DFT results

F₅KSi [Imm2] by r2SCAN+SOC => spin-orbit-induced spin splitting in the valence band 0.00 meV, conduction-band spin splitting Δc 0.00 meV
Ga₃InLa₂Zn₄ [P4̄m2] by r2SCAN meta-GGA => CIE 1976 lightness 80, a* coordinate in CIELAB color space 2, CIELAB b* (+ yellow, − blue) 0.00, metric chroma C*ab 2
TmNiGa [Pnma] by r2SCAN meta-GGA => ε2 at 3 eV excluding the intraband (Drude) term 12, ε2 at 5 eV excluding the intraband (Drude) term 7.4
CuCrSe2 [R3m] by r2SCAN meta-GGA => mean combined spin moment of each Cr atom and the polarization it induces 3 Bohr magnetons